First-principles data

L10 TiGa in P4/mmm by r²SCAN + SOC (remark: not checked against measurements) => Fermi surface area summed over both spins 31.0 Å⁻², mean Fermi velocity 5.14 ×10⁵ m/s, density of states at the Fermi level 0.608 states/(eV atom)
hydroxylated cubic bixbyite In2O3(111) with 3.4 bridging OH groups per nm², reaction O-H* + InCp → O-In* + CpH (first ligand exchange), in-plane supercell area 1.78 nm² by RPBE//r²SCAN+rVV10 (remark: not checked against measurements) => adsorption energy before reaction (negative if bound) -0.56 eV, reaction energy (from the separated reactants to the separated products) -0.03 eV, reaction energy (from the separated reactants to the adsorbed products, before desorption) 0.12 eV, desorption energy of the gaseous product -0.15 eV
the gas-phase reaction TaCl5 + HF → TaFCl4 + HCl by transition-state theory on PBE0-D3(BJ) (remark: not checked against measurements; the reactants first form a complex; the barrier from the reactants' complex may be much higher) => log10 of the rate per molecule in s⁻¹ under 100 Pa of the co-reactant (200 °C) 3.2, log10 of the rate per molecule in s⁻¹ under 100 Pa of the co-reactant (300 °C) 3.2, log10 of the rate per molecule in s⁻¹ under 100 Pa of the co-reactant (400 °C) 3.2
the reaction SiC* → C* + Si* on Si-terminated tetragonal WSi2(112) by optB88-vdW//rev-vdW-DF2 (remark: not checked against measurements; the surface itself rearranges) => reaction energy (each species adsorbed separately) 0.77 eV
cyclo[CH2CH2CH2CH2CHCH](a) → cyclo[CH2CH2CH2CHCHCH](a) + H(a) step on a Mo5Si3(110) slab with Si termination by r²SCAN+rVV10//rev-vdW-DF2 (remark: the same calculation in rev-vdW-DF2 missed its lab check) => activation barrier from the adsorbed reactant 0.82 eV, energy of the transition state relative to the gas-phase reactant -0.78 eV
gas-phase reaction CH2CHCHCCCH2 → CH2CHCCCCH2 + H by rev-vdW-DF2//PBE0-D3(BJ) => reaction enthalpy at 298 K 360.0 kJ/mol
gaseous (benzene)(1,3-cyclohexadiene)ruthenium (Ru(C6H6)(chd)), C atom (bonded to H, 2 C and Ru; C-C 1.43 to 1.52 Å, C-Ru 2.16 Å; one of 2 alike), isolated molecule by r²SCAN ΔSCF on r²SCAN+rVV10 geometries (remark: its lab check passed, but lacked some of these elements) => core-level C 1s binding energy (from the vacuum level, calibrated to one measured line) 289.13 eV, core-level C 1s binding-energy shift (relative to C bonded to 4 H in gaseous CH4) -1.71 eV, initial-state part of the C 1s shift (relative to C bonded to 4 H in gaseous CH4) 0.24 eV, final-state (screening) part of the C 1s shift (relative to C bonded to 4 H in gaseous CH4) -1.95 eV
Cu in Fm-3m, Ag-H pair (Ag on Cu's site and interstitial H), 108-site supercell, 4.00 Å apart, sharing 1 host neighbour, H beside 6 Cu by PBEsol on rescaled r²SCAN geometries (remark: not checked against measurements) => binding energy (positive if they attract) -0.001 eV
3C-silicon carbide in F-43m, point defect Mo_C, charge state +2, off-center Mo, free-carrier scattering neglected by r²SCAN + T-matrix and Boltzmann transport (remark: this method missed its lab check on dopants that give free carriers; the defect's scattering is probably a little low; may not be converged in the phonon mesh) => lattice thermal conductivity at 300 K (1e17 defects/cm³) 500 W/(m K), lattice thermal conductivity at 300 K (1e18 defects/cm³) 466 W/(m K), lattice thermal conductivity at 300 K (1e19 defects/cm³) 344 W/(m K), lattice thermal conductivity at 300 K (1e20 defects/cm³) 161 W/(m K)
gas-phase ion-pair formation e⁻ + Ru(dmbd)(CO)2 → Ru(dmbd)(CO)⁻ + CO⁺ + e⁻, dmbd: 2,3-dimethylbutadiene by PBE0-D3(BJ)//ωB97X-D3(BJ) (remark: not checked against measurements) => thermochemical threshold energy at 0 K 15.20 eV
reaction Cu(CH3C(O)CHC(CH2)O)* → Cu* + CH3C(O)CHC(CH2)O* on Al-terminated θ-CuAl2(001) by RPBE//rev-vdW-DF2 => activation barrier from the adsorbed reactant 0.16 eV
the reaction cyclo[CH(SiI2)CHCHCHCH]* → (Cp)* + SiI2* on Si-terminated NbSi2(10-12) by harmonic transition-state theory on rev-vdW-DF2 (remark: this method missed its lab check on barriers; a bond is so stretched that an adsorbate may be little more than its pieces; further bonds break past the saddle) => log10 of the forward rate constant in s⁻¹ (200 °C) 2.0, log10 of the forward rate constant in s⁻¹ (300 °C) 4.1, log10 of the forward rate constant in s⁻¹ (400 °C) 5.6